Calculated properties

Task: estimate the PBEsol+D3(BJ) result for Ba4H4Se4I3Br (Cm) (remark: doubtful: it includes the strain energy of another functional's geometry).
Answer: energy of mixing from BaHSeI and BaHSeBr in the P63mc structure 4.504 meV/atom